Simulation summary

InGaZnO4 (space group P2/m), F on O's site next to interstitial F, with its cations ordered, on the O site with 2 Ga + 2 Zn neighbours at a mean 1.99 Å, net spin 1 μB at charge +1 and 0 μB at charge 0 / DD-r2SCAN (remark: such barriers missed their lab check, and real ones can be far lower) / classical activation energy for electron capture at charge +1, from the CC diagram 0.22 eV
α-quartz SiO2(10-10) with 7.6 vicinal silanols per nm², after adsorbing 3.1 HF per nm², surface unit cell of 1.31 nm² / HSE06//r2SCAN+rVV10 / valence-band maximum (VBM) of the upper half-slab on the absolute vacuum scale -8.84 eV / conduction band minimum of the slab's upper half relative to vacuum -1.10 eV
monoclinic hafnium oxide, sulfur-silicon pair (SO–SiHf), lowest formation energy configuration for each q / r2SCAN (remark: not checked against measurements) / minimum principal component of the elastic dipole tensor for q = 0 (positive = expansive) 4.2 eV / intermediate eigenvalue of the elastic dipole tensor in charge state 0 (positive for lattice expansion) 8.1 eV / elastic dipole tensor, max. principal value (q = 0, > 0 for expansion) 19.2 eV
clean Cu2O(111) slab, reacted hexafluoroacetylacetone (enol) (split into C5HF6O2 (on Cu) and H (on O)), adsorbed at an areal density of 0.81/nm² / r2SCAN on r2SCAN+rVV10 geometries (remark: another termination may be more stable; the surface is metastable, as it has a lower form; includes a rearrangement of the slab; other products may be lower) / adsorption-induced vacuum level shift ΔE_vac (relative to the surface without adsorbate) -0.12 eV
Ru(0001), with a quarter layer of O in hcp hollows (2×2), W atom (bonded to 5 Cl, and to O of the surface) of intact adsorbed WCl5, coverage 0.99 per nm² / PBEsol ΔSCF on r2SCAN+rVV10 geometries (remark: its lab check passed, but had no case like this; its calibration, in a metal, may not carry over; about the mean of a spin-split line; less sure for a transition metal in a compound) / W 4f7/2 BE (vs. E_F, one-point calibration to experiment) 32.34 eV
atomic In on a single SnS2 sheet (1T polytype, isolated adatom) / r2SCAN+rVV10 (remark: this method missed its lab check on barriers; may depend on the cell and k-mesh) / surface migration energy by the hopping mechanism, easiest direction 0.127 eV
aqueous cleavage of the Ge-O bond of GeH(GeH3)2-OH (a cluster model of germanium) by acid hydrolysis with H3O⁺, 3 extra explicit H2O, [etchant] = 1 M, associative pathway / ωB97M-V/SMD//B3LYP-D4 (remark: this method missed its lab check) / relative electronic energy of the pre-reactive complex (separated reactants set to zero) -49.8 kJ mol⁻¹ / adduct-intermediate electronic energy measured from the reactants at infinite separation -47.4 kJ mol⁻¹ / ΔE_el(separated reactants → product complex) -49.7 kJ mol⁻¹
the gas-phase oxidative addition NiCl2 + SiHCl3 → NiH(SiCl3)Cl2 / CCSD(T)//ωB97X-D3(BJ) (remark: the same calculation in ωB97M-V missed its lab check on activation energies; part of the path wasn't followed, so the barrier may be higher; a far lower saddle may exist; its basis overbinds saddles with such heavy atoms, so the barrier is probably too low) / ΔH‡ (298 K, triplet path, relative to separated reactants) 202.0 kJ mol⁻¹